Computed values

Calculations on Co1 La1 N1 Si1 in P4/nmm, no. 129 with r2SCAN yield a total magnetic moment per atom of 0.0 μB per atom.
With r2SCAN+U, we obtain for Mg1 O8 P2 Sr1 V1 in P-1, no. 2 a cell volume per atom of 12 Å^3/atom.
Calculations on TiMnGa2 in P4/mmm with r2SCAN yield a density of 6.79 g/cm³, an E_hull (compound itself excluded from the hull) of 37 meV/atom, an atomization energy per atom of 3.76 eV per atom and a DOS at the Fermi level of 0.61 per eV per atom.
With HSE06, we obtain for Ge(TeO3)2 in P21/c an a-axis lattice thermal conductivity at room temperature (BTE, HSE06) of 10.66 W m-1 K-1, a lattice thermal conductivity along the b axis at room temperature from the Boltzmann transport equation with HSE06 of 4.33 W m-1 K-1, a κ_L along c at room temperature (HSE06, phonon BTE) of 7.03 W m-1 K-1, a thermal-conductivity-weighted median phonon mean free path at room temperature from HSE06 BTE calculations of 55.5 nm, a directionally averaged lattice thermal conductivity κ_L of the isotopically pure crystal at room temperature from the HSE06 phonon BTE of 7.07 W m-1 K-1 and a four-phonon scattering fraction for heat-carrying phonons at room temperature (BTE, HSE06) of 7.7 %.
With r2SCAN, we obtain for LiTbO2 in Pnma a ΔH_f of -3.2 eV per atom.
Calculations on Cu2CdSiTe2S2 in C2 with HSE06 yield an a-axis lattice thermal conductivity at room temperature (BTE, HSE06) of 3.18 W m-1 K-1, a lattice thermal conductivity along the b axis at room temperature from the Boltzmann transport equation with HSE06 of 3.63 W m-1 K-1, a κ_L along c at room temperature (HSE06, phonon BTE) of 3.64 W m-1 K-1, a thermal-conductivity-weighted median phonon mean free path at room temperature from HSE06 BTE calculations of 123.1 nm, a directionally averaged lattice thermal conductivity κ_L of the isotopically pure crystal at room temperature from the HSE06 phonon BTE of 3.49 W m-1 K-1 and a four-phonon scattering fraction for heat-carrying phonons at room temperature (BTE, HSE06) of 13.7 %.
With r2SCAN, we obtain for Sc2RuIn in P4/mmm a product λ⟨ω²⟩ of EPC constant and mean square phonon frequency in r2SCAN, with any SOC correction of 83 meV² and a logarithmic average phonon frequency ω_log in r2SCAN, including any spin-orbit correction of 15.9 meV.
Calculations on Lu2 O6 U1 in P321, no. 150 with r2SCAN yield a cell volume per atom of 14 Å^3/atom.
Calculations on Bi1 Cl2 Nd1 O2 in P4/nmm, no. 129 with HSE06 (remark: 4f levels left out) yield a calculated band gap of 3.7 eV.
Calculations on SrGa2As2 in P2/m with HSE06 yield a calculated min. direct gap of 0.83 eV.
With r2SCAN, we obtain for Cr4 Ge1 S8 in F-43m, no. 216 a cell volume per atom of 18 Å^3/atom.
Calculations on Al3 Cr1 O6 in R3, no. 146 with r2SCAN+U yield a total magnetic moment per atom of 0.0 μB per atom.
With r2SCAN+rVV10, we obtain for Cu2 S2 Se2 Si1 Zn1 in C2, no. 5 a cell volume per atom of 19 Å^3/atom.
Calculations on the (110) face of dmitryivanovite (CaAl2O4) with r2SCAN yield an E_surf of 1.5 J/m^2.
Calculations on C1 N1 Ti2 in R-3m, no. 166 with r2SCAN yield a line resistivity at 8 nm linewidth and 300 K (square cross-section, r2SCAN) of 24.1 μΩ-cm.
Calculations on S3 Se1 Zn4 in P-43m, no. 215 (temperature: 300, mass of: Se, mass: 32.1) with Boltzmann equation in r2SCAN+rVV10, with Se's mass set to 32.1 yield an orientation-averaged phonon thermal conductivity at room temperature from the Boltzmann transport equation using r²SCAN and a modified mass for one element of 32.79 W m-1 K-1, a largest eigenvalue of κ_lat (r2SCAN, phonon BTE, T = 300 K, one element's mass altered) of 32.79 W m-1 K-1, a minimum over directions of the lattice thermal conductivity κ_l at room temperature from r2SCAN Boltzmann transport with mass substitution on one element of 32.79 W m-1 K-1, a lattice thermal conductivity anisotropy κ_max/κ_min at room temperature with one element's mass changed (BTE, r2SCAN) of 1.00, a κ_lat (avg., isotopically pure, 300 K, r2SCAN-BTE, mass of one element modified) of 36.43 W m-1 K-1 and a mean relative phonon linewidth at room temperature (BTE, r2SCAN, one element's mass changed) of 1.54 %.
With r2SCAN, we obtain for GdCu4In in F-43m a density of 9.35 g/cm³, an E_hull (compound itself excluded from the hull) of -18 meV/atom, an atomization energy per atom of 3.94 eV per atom and a DOS at the Fermi level of 0.02 per eV per atom.
Calculations on La3Fe in Pnma with r2SCAN yield a shear modulus μ of 15 GPa and an E of 38 GPa.
Calculations on Y4BTe3 in Cmmm with r2SCAN yield a bulk modulus K of 66 GPa.
With HSE06, we obtain for Cu2 Mg1 S2 Se2 Si1 in Pmn21, no. 31 a calculated band gap of 2.4 eV.
Calculations on As3 Cl1 Mn5 O12 in P63/m, no. 176 with Boltzmann equation in r2SCAN+U (remark: without scattering by spins) yield a κ_lat anisotropy ratio (max/min) at room temperature from BTE calculations using r2SCAN with a Hubbard U correction of 1.71, a lattice thermal conductivity along the least conductive direction at room temperature (BTE, r2SCAN+U) of 2.14 W m-1 K-1 and an average lattice thermal conductivity at room temperature (r2SCAN+U) of 2.65 W m-1 K-1.
With HSE06, we obtain for Cd1 Ge1 Te4 Tl2 in I-42m, no. 121 a HSE06 Fermi surface complexity factor for electrons of 1.8, a HSE06 conduction-band effective mass in the light-mass direction of 0.48 m0, a HSE06 conduction-band effective mass in the heavy-mass direction of 0.61 m0, a minimum same-k energy spacing from the lowest conduction band to the next near the conduction band minimum in HSE06 of 0.45 eV, an assured N_v*K* for electrons (HSE06) of 1.7 and an assured electron DOS mass m_de calculated with the HSE06 hybrid functional of 0.76 m0.
Calculations on Mg2 O3 V1 in P-3m1, no. 164 with r2SCAN+U yield a bulk modulus K of 172 GPa.
With HSE06, of the electrons alone, at long wavelengths, we obtain for Ba1 Be3 O4 in P-62c, no. 190 a n_max − n_min of 0.024 and a n of 1.759.
With r2SCAN with the gap of HSE06, with independent particles, we obtain for Al2 Ge2 O7 in C2/c, no. 15 an Im(ñ) of the film at 193 nm of 0.09 and a film refractive index at 193 nm of 1.94.
With r2SCAN, we obtain for Sc2NiGa8 in P4/mmm a total magnetic moment per atom of 0.0 μB per atom.
With HSE06, we obtain for C1 Hf2 N4 in P-3m1, no. 164 a calculated band gap of 3.5 eV.
Calculations on the (103) face of As1 Nb1 in I41md, no. 109 with r2SCAN yield an E_surf of 2.0 J/m^2.
Calculations on the (111) face of Ni4 Sc3 Ti1 in P4/mmm, no. 123 (no spin) with r2SCAN yield an E_surf of 1.6 J/m^2.
With r2SCAN, from the optical spectrum, we obtain for Nb8 V1 in I4/mmm, no. 139 a ħω_p (Drude) of 4.17 eV.
With PBEsol, with HSE06's band energies, we obtain for Be1 Li1 P1 in P4/nmm, no. 129 a weighted electron mobility μ(m*_DOS/m_e)^(3/2) of 75 cm²/(V s), an electron mobility along [001] (tetragonal) or [0001] (trigonal or hexagonal) of 88 cm²/(V s) and an electron valley factor of 1.5.
Calculations on hawleyite (CdS) with r2SCAN with independent particles and G0W0's gap, where absorption reaches 1 per μm yield an E(α = 1 μm⁻¹) of 2.38 eV.